Crystal; Case; Method; Remark; Result
gaseous Cl2O; name: dichlorine monoxide; CCSD(T)//ωB97X-D3(BJ); not checked against measurements; "IE_v 10.91 eV; vertical electron affinity 0.95 eV; adiabatic electron affinity EA_ad (pronounced bond stretching in the anion) 2.40 eV; anion vertical detachment energy (anion greatly stretched) 3.68 eV"
gaseous Zn(vinyl)2; name: divinylzinc; r2SCAN-D4//ωB97X-D3(BJ); not checked against measurements; "IE_v 9.09 eV; AIE 8.70 eV"
gaseous SiClI2; name: chlorodiiodosilyl radical; ωB97M-V//ωB97X-D3(BJ); not checked against measurements; "IE_v 8.26 eV; vertical electron affinity 2.29 eV; adiabatic electron affinity (EA_a) 3.27 eV; anion vertical electron detachment energy (VEDE) 3.76 eV"
gaseous GaH3(OH2); name: aquatrihydridogallium; PBE0-D3(BJ)//ωB97X-D3(BJ); not checked against measurements; "IE_v 10.14 eV; AIE 9.05 eV; adiabatic electron affinity EA_ad (anion fragments into a weakly bound complex) 0.31 eV; vertical photodetachment energy of the anion (loosely associated fragments) 1.44 eV"
gaseous CoOF2; name: difluorooxocobalt; ωB97M-V//ωB97X-D3(BJ); "not checked against measurements; the double hybrid and the other functionals disagree"; IE_v 12.53 eV
gaseous BH2(SiH3); name: (silyl)borane; PBE0-D3(BJ)//ωB97X-D3(BJ); not checked against measurements; "IE_v 10.74 eV; AIE 9.40 eV; vertical electron affinity 0.68 eV; adiabatic electron affinity (EA_a) 0.94 eV; anion vertical electron detachment energy (VEDE) 1.04 eV"
gaseous RhCl2(OH); name: dichloro(hydroxo)rhodium; r2SCAN-D4//ωB97X-D3(BJ); "not checked against measurements; a ground state's spin is unsure"; "IE_v 9.38 eV; AIE 9.40 eV; vertical electron affinity 2.27 eV; adiabatic electron affinity (EA_a) 3.34 eV"
gaseous SiH2Et2; name: diethylsilane; r2SCAN-D4//ωB97X-D3(BJ); not checked against measurements; "IE_v 9.73 eV; AIE 9.02 eV"
gaseous WOBr3; name: tribromooxotungsten; r2SCAN-D4//ωB97X-D3(BJ); not checked against measurements; "IE_v 7.87 eV; AIE 7.56 eV; vertical electron affinity 2.00 eV; adiabatic electron affinity (EA_a) 2.31 eV; anion vertical electron detachment energy (VEDE) 2.53 eV"
gaseous IrOF3; name: trifluorooxoiridium; PBE0-D3(BJ)//ωB97X-D3(BJ); not checked against measurements; "IE_v 11.67 eV; AIE 11.26 eV; vertical electron affinity 3.31 eV"
gaseous MoSF; name: fluorosulfidomolybdenum; r2SCAN-D4//ωB97X-D3(BJ); not checked against measurements; "IE_v 8.78 eV; AIE 8.45 eV; vertical electron affinity 1.19 eV"
gaseous SiCl2(NCO); name: dichloro(isocyanato)silicon; PBE0-D3(BJ)//ωB97X-D3(BJ); not checked against measurements; "IE_v 9.01 eV; AIE 7.73 eV; vertical electron affinity 1.79 eV; adiabatic electron affinity (EA_a) 2.77 eV; anion vertical electron detachment energy (VEDE) 3.65 eV"
gaseous MoOCl3; name: trichlorooxomolybdenum; PBE0-D3(BJ)//ωB97X-D3(BJ); not checked against measurements; "IE_v 8.99 eV; AIE 8.66 eV; vertical electron affinity 2.53 eV; adiabatic electron affinity (EA_a) 3.02 eV; anion vertical electron detachment energy (VEDE) 3.44 eV"
gaseous MgH(NMe2); name: (dimethylamido)hydridomagnesium; B2GP-PLYP-D3(BJ)//ωB97X-D3(BJ); not checked against measurements; "IE_v 7.52 eV; AIE 7.26 eV; adiabatic electron affinity (EA_a) 0.24 eV; anion vertical electron detachment energy (VEDE) 0.80 eV"
gaseous tBu-amd; name: the neutral radical of the N,N'-di-tert-butylacetamidinato ligand; ωB97M-V//ωB97X-D3(BJ); not checked against measurements; "IE_v 8.63 eV; AIE (cation rearranges) 5.15 eV; vertical electron affinity 1.81 eV; anion vertical electron detachment energy (VEDE) 2.09 eV"
gaseous Mn(CO)3; name: tricarbonylmanganese; ωB97M-V//ωB97X-D3(BJ); not checked against measurements; "IE_v 6.79 eV; vertical electron affinity 0.87 eV"